Calculated properties

- wurtzite GaN in P63mc, Ru on Ga's site, charge 0, spin 1/2, about Cs symmetry, nucleus: Ga with 4 N at 1.94 to 1.95 Å, 3.24 Å from the atom with the most spin, mean of 2 alike: DD-PBE0 on HSE06 geometries (remark: the isotropic part lacks core polarization) isotropic ⁶⁹Ga hyperfine coupling a 60.1 MHz, axial ⁶⁹Ga hyperfine coupling b (A∥ = a + 2b) 2.30 MHz
- β-Ga2O3, Ca atom occupying a Ga lattice site, charge 0, spin 1/2, on the Ga site with 6 O at a mean 2.00 Å, about C1 symmetry, nucleus: Ga with 6 O at 1.93 to 2.08 Å, 3.51 Å from the atom with the most spin: r2SCAN on HSE06 geometries (remark: the isotropic part lacks core polarization; in a test radical the isotropic part was over 25% off the all-electron value) isotropic ⁶⁹Ga hyperfine coupling a -13.7 MHz, axial ⁶⁹Ga hyperfine coupling b (A∥ = a + 2b) 0.42 MHz
- zinc-blende AsGa in #216, pair made of a Ga-site vacancy and a S atom occupying an As lattice site, charge -1, spin 1/2, about Cs symmetry, nucleus: Ga with 4 As at 2.43 to 2.48 Å, 2.43 Å from the atom with the most spin, mean of 2 alike: DD-PBE0 on HSE06 geometries (remark: rough, as it's sensitive to the k-mesh; the isotropic part lacks core polarization) isotropic ⁶⁹Ga hyperfine coupling a -20.4 MHz, axial ⁶⁹Ga hyperfine coupling b (A∥ = a + 2b) 2.09 MHz
- zinc-blende GaP in F-43m, O on P's site next to Si on Ga's site, charge +1, spin 1/2, about Cs symmetry, nucleus: Ga with 3 P at 2.33 to 2.36 Å, with the most spin, mean of 2 alike: PBEsol on HSE06 geometries (remark: this charge is never the stable one; the isotropic part lacks core polarization) isotropic ⁶⁹Ga hyperfine coupling a 481 MHz, axial ⁶⁹Ga hyperfine coupling b (A∥ = a + 2b) 47.5 MHz